DFT results

Q: What does rev-vdW-DF2 give for HCN* → CN* + H* on Si-terminated Mo3Si(110) with 17.7 Si/nm² preadsorbed (1.35 nm² cell) (remark: not checked against measurements; the surface itself rearranges; the layer rearranges into a lower form than its reference; the search may have missed a lower arrangement of the layer)?
A: The ΔE_rxn (species adsorbed separately) is 0.54 eV.